DFT results

We ran r²SCAN on TaCoGe [Pnma] and found that its resistivity times mean free path along worst axis is 83.1 ×10⁻¹⁶ Ω m².

When CrRuRh4 [#12] is calculated with r²SCAN, the resistivity times mean free path along worst axis is 7.86 ×10⁻¹⁶ Ω m² and the spin polarisation of current is 44 %.